A surface Ge atom (bonded to 3 Ge, and to N of the adsorbate; 0.6 Å below the adsorbate-free surface's top heavy atom) beside the adsorbed product of the step Hf(NMe2)3* → Hf(NMe2)2* + NMe2* (earlier: Hf(NMe2)4 dissociates at its bond to NMe2) on unpassivated germanium (100) in the p(2×2) tilted-dimer structure (0.78 nm⁻² coverage) was studied in r2SCAN ΔSCF on r2SCAN+rVV10 geometries (remark: its lab check passed, but had no case like this; a 3p hole stands in for the 3d one; the product may have lower forms), where its Ge 3d5/2 core ionization energy (relative to the vacuum level of the surface with no adsorbate, calibrated using one experimental peak) equals 34.32 eV, its Ge 3d5/2 binding energy shift relative to the substrate peak equals 0.52 eV, its initial-state Ge 3d5/2 chemical shift referenced to the substrate signal equals 0.50 eV and its Ge 3d5/2 final-state shift vs. the substrate line equals 0.02 eV.